DFT results

orthorhombic Ni$_{2}$PtFe$_{3}$ (100) surface (Cmmm, No. 65), 7.2 Å slab
functional: GGA-PBEsol
net magnetic moment μ: 1.68 μB/atom

tetragonal KCl$_{2}$F (P4/mmm, No. 123)
functional: GGA-PBEsol
mean atomic volume: 24.0 Å³/atom

tetragonal Ni$_{5}$Pt$_{4}$Ir (P4/mmm, No. 123), substitutional Pd on the Pt site (site 2 of 2), 25% Pd substitution
functional: GGA-PBEsol
DOS within ~0.4 eV of E$_{F}$: 1.529 states/eV per atom
spin polarization around the Fermi energy: -20.08 %
total spin moment per cell: 2.644 μB
maximum atom-resolved spin moment: 0.662 μB

orthorhombic Bi$_{4}$InAlSr$_{2}$ (Pmma, No. 51)
functional: GGA-PBEsol
formation energy per atom: -0.41 eV/atom

trigonal SnGa$_{2}$MgO$_{6}$ (P$\bar{3}$m1, No. 164), neutral Ga on the Mg site, vs. pure elements, 40 atoms/cell
functional: LDA
remark: doubtful: it includes the strain energy of another functional's geometry
defect formation enthalpy ΔH$_{f}$: 1.47 eV

orthorhombic PdRb$_{2}$SSe (100) surface (Imm2, No. 44), 7.4 Å slab
functional: r2SCAN+rVV10
IP: 2.85 eV

rhombohedral MnCaF$_{6}$ (R$\bar{3}$, No. 148), substitutional Sn on the Ca site, 1-in-4 replacement
functional: LDA
remark: doubtful: it includes the strain energy of another functional's geometry
substitutional energy: 5.81 eV

orthorhombic NbScO$_{4}$ (Pnc2, No. 30), substitutional Ge on the Nb site, 1-in-8 replacement
functional: r²SCAN
substitutional energy: 6.71 eV

Si2SSe3 (Cm), Sb substituting for Si, 8.33% Sb
functional: r2SCAN+D3(BJ)
total spin moment per cell: 1 μB
maximum atom-resolved spin moment: 0.205 μB

orthorhombic Li$_{2}$FrP (Pmmn, No. 59)
functional: mBEEF
mean atomic volume: 25.7 Å³/atom

SnSi10C (Pm), neutral Si-on-Sn antisite, 72-atom cell, from the pure elements
functional: LDA
remark: doubtful: it includes the strain energy of another functional's geometry
defect formation enthalpy ΔH$_{f}$: -0.39 eV

Ga, thin (010)-oriented layer, slab thickness of about 12 Å
functional: GGA-PBEsol
a: 2.778 Å
b: 3.246 Å
mean NN distance: 2.728 Å
vertical height h between the lowest and highest atoms: 10.21 Å

monoclinic NiCo$_{8}$Fe (Pm, No. 6), substitutional Zn on the Fe site, 1-in-4 replacement
functional: GGA-PBEsol
substitutional energy: -0.07 eV

tetragonal ZrS (P4/nmm, No. 129)
functional: SCAN
DOS within ~0.4 eV of E$_{F}$: 0.583 states/eV per atom

orthorhombic NbTi$_{2}$Si$_{6}$ (001) surface (C222, No. 21), 13.1 Å slab
functional: rev-vdW-DF2
remark: doubtful: it includes the strain energy of another functional's geometry
γ$_{surf}$: 2.23 J m-2

monoclinic NbO$_{2}$ (P2$_{1}$/c, No. 14)
functional: LDA
remark: doubtful: the gap is so narrow that the bands may be crossed or inverted
calculated energy band gap: 0.05 eV
expt.: NbO2 (I41/a): band gap = 0.88 eV

Hf4PdPtNi2Si4 (Pm)
functional: r²SCAN
mean atomic volume: 17.2 Å³/atom

orthorhombic Al$_{2}$AgSrSi (Imm2, No. 44)
functional: LDA
remark: doubtful: it includes the strain energy of another functional's geometry
formation energy per atom: -0.35 eV/atom

Pd (Fm-3m), V substituting for Pd, 1 in 27
functional: GGA-PBEsol
substitutional energy: -1.79 eV

monoclinic Pt$_{3}$NiCo$_{2}$Si$_{6}$ (Pm, No. 6)
functional: PET-OMat-S (machine-learned potential)
mean atomic volume: 13.1 Å³/atom

tetragonal ZnPd$_{2}$Sc$_{3}$ (110) surface (P4/mmm, No. 123), 9.3 Å slab
functional: HSE
calculated energy band gap: 0.00 eV

InSn3 (P-6m2), (11-20) surface, 6.6 Å film
functional: PET-MAD-S 1.6 (machine-learned potential)
γ$_{surf}$: 0.18 J m-2

trigonal Ga$_{2}$AuPt (P$\bar{3}$m1, No. 164), substitutional Si on the Ga site, 5.56% Si substitution
functional: WC
DOS within ~0.4 eV of E$_{F}$: 0.375 states/eV per atom

tetragonal ZnHgS$_{2}$ (P$\bar{4}$m2, No. 115), substitutional P on the S site, 1-in-16 replacement
functional: r²SCAN
a: 3.954 Å
unit-cell edge length c: 5.767 Å
average distance from the dopant site to its 4 nearest neighbors: 2.375 Å
volume change per atom: -0.105 %